Computed values

Crystal & Space group & System & experimental value & Method & Remark & Result \\
\hline
Ca$_4$SnSe$_5$ & I4/m & - & - & r²SCAN+rVV10 & - & formation energy per atom -1.94 eV atom⁻¹ \\
Pd$_6$SiTe$_2$ & P-62m & (10-10)-oriented surface & - & r2SCAN & on (10−10), next to Pd & E$_a$(H$_2$S* dissociation, r2SCAN) 0.27 eV; r²SCAN transition state energy for dissociative chemisorption of H$_2$S -0.27 eV; r²SCAN co-adsorption energy of adjacent H$_2$S fragments -0.98 eV \\
ScB$_2$C$_2$ & Pbam & - & - & r2SCAN & - & calculated bandgap energy 0.00 eV \\
corundum-type Mg4Ta2O9 & P-3c1 & - & - & r2SCAN & - & ε$_{elec}$ from r2SCAN 3.59 \\
SrCaBN$_2$Cl & Pnma & - & - & r2SCAN & - & volume per atom 18.2 Å^3/atom \\
MoSbAsTe2 & P3m1 & - & - & HSE06+D3 & - & formation energy per atom -0.10 eV atom⁻¹ \\
WRu$_6$Si & P-6m2 & - & - & r2SCAN & - & current spin polarization (I$_{maj}$ − I$_{min}$)/(I$_{maj}$ + I$_{min}$) -10 %; min. plasma freq. over all directions 3.17 eV; ω$_p$ (maximum over directions) 3.61 eV; product of bulk resistivity and electron mean free path 14.5 10⁻¹⁶ Ω m²; best-axis resistivity scaling figure of merit ρ$_0$ × λ 12.5 10⁻¹⁶ Ω m²; ρ × λ (worst-case axis) 15.8 10⁻¹⁶ Ω m² \\
HfV$_3$C & Pnma & - & - & r2SCAN & - & magnetization M 0.00 Bohr magnetons per atom \\
cubic barium fluoride & - & (110)-oriented surface & BaF2 (fluorite, Fm-3m): surface energy 0.28 J/m² (controlled cleavage) & r²SCAN+rVV10 & - & surface energy 0.56 J/m2 \\
Mn$_5$Al$_8$ & I4/m & - & - & r2SCAN & - & largest site-resolved magnetic moment 2.97 μB; μ$_{0M}$ 0.89 T; abs(P(E$_F$)) 38 %; energetic preference for ferromagnetism over the lowest-lying alternative ordering 18 meV per magnetic atom \\
NdAgCl4 & I41/a & - & - & r²SCAN+rVV10 & - & volume per atom 25.4 Å^3/atom \\
Ni$_{20}$GaSn$_2$B$_6$ & Fm-3m & (111)-oriented surface, ISPIN = 1 & - & r2SCAN & - & surface energy 2.05 J/m2 \\